Within r²SCAN+SOC, trigonal SbTeAt in P3m1, No. 156 is found to have a valence spin splitting of 200 meV, a conduction spin splitting of 400 meV and a conduction spin splitting coefficient α of 4.1 eV Å.